With HSEsol, we obtain for germanium diselenide (space group P4_2/nmc) a volume of 25.5 A^3/atom.
With r2SCAN+rVV10, we obtain for Nd7Ba2P6 (space group R-3m) a density of 5.25 g/cm^3, a formation energy with respect to competing phases of 26 meV atom⁻¹ and a total density of states (TDOS) at EF of 0.42 per eV per atom.
Calculations on Sr3Ag8TiNb3O13 (space group C2) (wavelength: 633, thickness: 10) with r2SCAN+rVV10 yield a reflectivity difference ΔR between polarisations at λ = 633 nm of 9 points.
Calculations on Pt6HfO8 (space group Fm-3m) with r²SCAN yield a bulk modulus of 192 GPa.
With r²SCAN, we obtain for SrCaVMoO6 (space group P21) a formation energy of -2.83 eV/atom.
With r²SCAN, we obtain for Li4H (space group R-3m) a volume of 15.2 A^3/atom.
With r²SCAN, we obtain for VTi4N4 (space group I4/m) a formation energy of -1.72 eV/atom.
Calculations on Ni3Mg8O12 (space group P3_112) with r2SCAN+U (remark: the magnetic order is undecided) yield a maximum atomic magnetic moment μ_max of 1.63 μ_B, a saturation magnetic polarisation Js of 0.21 T and a FM stabilisation energy against the most favourable competing order of 0.0 meV per magnetic atom.
Calculations on SbBrF2 (space group P21/c) with HSE06 yield a calculated energy band gap of 4.91 eV.
With GGA-PBEsol, we obtain for ScHfInN (space group P63mc) a volume of 16.5 A^3/atom.
Calculations on NiLi4H4 (space group P4_2/n) with r²SCAN yield a calculated lowest direct bandgap of 0.29 eV.
With revTPSS, we obtain for SrLaC4 (space group I41/amd) a density of 4.31 g/cm^3 and a total density of states (TDOS) at EF of 0.17 per eV per atom.
With r2SCAN+U, we obtain for ZnCu8Pb3O8 (space group P2/c) a density of 7.57 g/cm^3 and a formation energy with respect to competing phases of 40 meV atom⁻¹.
With r²SCAN, we obtain for AuGe5Te4 (space group R-3m) a total magnetic moment per atom of 0.00 Bohr magnetons per atom.
With r²SCAN, we obtain for IrRe6 (space group P6_3/m) (without spin polarization) a density of 21.31 g/cm^3, an atomisation energy per atom of 7.60 eV/atom and a total density of states (TDOS) at EF of 0.71 per eV per atom.
Calculations on InKGe3Si2 (space group Cmc2_1) with r²SCAN yield a density of 4.35 g/cm^3, a formation energy with respect to competing phases of 74 meV atom⁻¹ and an atomisation energy per atom of 3.52 eV/atom.